DFT results

HSE06 hybrid DFT run on UGeO4 in I41/amd finished: maximum atom-resolved spin moment = 1.684 μ_B